First-principles data

B2GP-PLYP-D3(BJ)//ωB97X-D3(BJ) run on gas-phase dissociative ionization e⁻ + GaH(OEt) → Ga(OEt) + H⁺ + 2 e⁻ (remark: not checked against measurements) finished: minimum energy thermochemically required for the reaction at 0 K = 14.57 eV